crystal & symmetry & theory & unsigned on-site spin magnetic moment (Mo, w/ SOC) [Bohr magnetons] & net spin magnetisation including spin-orbit coupling [μB per formula unit] \\
\hline
Hf$_2$MoB$_6$ & P6/mmm, No. 191 & DFT-r2SCAN & 0.42 & 0.57 \\